Simulation summary

1. amorphous Al2O3 with 7.2 OH groups/nm², surface O atom (bonded to H and Al, and to Hf of the adsorbate; donating an H bond to N; 0.5 Å below the adsorbate-free surface's top heavy atom) beside intact adsorbed Hf(NEt2)4, coverage 0.45 per nm²: r2SCAN+rVV10 (remark: one small patch, and a learned potential made the glass; the surface is metastable, as it has a lower form; at best metastable, as a reacted form is lower) O–H bond length 0.99 Å, O–Al bond length 1.83 Å, O–Hf bond length to the adsorbate 2.31 Å, H···N hydrogen-bond length (as donor) 1.89 Å
2. a-In-Zn-O (cation ratio In:Zn = 1:1), In atom (bonded to 5 O and 1 H; to 5 O without the defect; 2.15 Å from the defect) at an O vacancy with one H 2.0 Å away (charge -1; as H on metal; the missing O was bonded to 1 In and 3 Zn; the metals nearest to the vacant site are In at 1.6 Å, Zn at 1.9 Å, Zn at 2.1 Å, Zn at 2.6 Å and Zn at 3.3 Å): r2SCAN (remark: such values missed their lab check, which had only other elements; a learned potential made the glass; it may ionize in a larger cell; metals trap two of the electrons, and in HSE06 such forms are almost never as stable as charge +1) quadrupole coupling constant C_Q of ¹¹⁵In -161 MHz, ηQ 0.62
3. HfO2 (Pca2_1), O self-interstitial paired with Zr at the Hf position, charge -1, spin 1/2, about C1 symmetry: HSE06 (remark: this charge is never the stable one; the electron may be partly the host's own) total spin population on the Hf atoms -0.03 electrons, total spin population on the O atoms 1.01 electrons, total spin population on the Zr atoms 0.02 electrons
4. gaseous NbPhCl3, name: trichloro(phenyl)niobium: ωB97M-V//ωB97X-D3(BJ) (remark: not checked against measurements) EA_adiab 2.37 eV
5. ligand-exchange intermediate for RhF6(g) + Zn(C2H5)2(g) → Rh(C2H5)F5(g) + Zn(C2H5)F(g), quartet, whose only reacting bonds are the old Zn-C and the new Zn-F: PBE0-D3(BJ)//ωB97X-D3(BJ) (remark: not checked against measurements) enthalpy relative to the separated reactants at 298 K -344.8 kJ/mol
6. O2 adsorbate on the clean (10-10) surface of ruthenium, coverage 1.09 per nm², intact: RPBE (remark: the same calculation in r2SCAN+rVV10 missed its lab check; at best metastable, as a reacted form is lower in r2SCAN+rVV10) adsorption energy E_ads (negative = exothermic) -1.41 eV
7. Ta (Im-3m), mixed 1/2⟨111⟩ dislocation (character angle 71°) with an F interstitial, Burgers vector 1/2⟨111⟩, line along ⟨111⟩, glide plane (110), one defect per 8.5 Å of line: RPBE on PBEsol geometries (remark: the same calculation in r2SCAN missed its lab check) dislocation binding energy Eb (Eb > 0 means attraction) 0.86 eV
8. substitutional O on the C sublattice with added H, close to the interface of SiO2 on 4H-SiC(11-20), 2.5 Å into the 4H-SiC from interface 1: r2SCAN (remark: one site in one model; shallow levels aren't counted) favored charge state with the Fermi energy at the 4H-SiC VBM 1 e, defect charge state with the Fermi level at the conduction band edge of 4H-SiC -1 e
9. Si(100)-(2×1), with one NH2 and one H on each dimer, and every NH2 on the same side of the row, O atom (in CO2; bonded to C) of reacted CO2 (inserted into a surface Si-Si bond), coverage 0.85 per nm²: r2SCAN on r2SCAN+rVV10 geometries (remark: other products may be lower) Bader charge on O in the ground state -1.16 e
10. RhSi (Pnma), vanadium at the Si position, rich limits set by the pure elements or spontaneous vacancies, ignoring other compounds: optB86b-vdW on r2SCAN geometries (remark: not checked against measurements) V impurity formation energy in the Rh-rich limit, referenced to bulk V 0.51 eV, V impurity formation energy in the Si-rich limit, referenced to bulk V 2.08 eV
11. quartz-type GeO2, H at an interstitial site paired with Y at the Ge position, charge +1, spin 1/2, about C1 symmetry, nucleus: H with 1 O at 0.99 Å, part of the defect, 2.55 Å from the atom with the most spin: r2SCAN on HSE06 geometries (remark: a lower, rearranged state exists) isotropic ¹H HFCC a_iso 0.09 MHz, axial component b of the ¹H hyperfine tensor (with A∥ = a + 2b) 4.00 MHz, ∫(ρ↑ − ρ↓) dV over the atom's Voronoi cell -0.001 electrons
12. In/Ag(111) (single adatom, B step, triangular microfacet): transition-state theory on RPBE with r2SCAN+rVV10's prefactor (remark: the same calculation in r2SCAN+rVV10 missed its lab check on barriers; only a scale, as the barrier is under 3 kT) hop frequency per pathway along the bottom of the step at 400 °C 9.9e+10 s⁻¹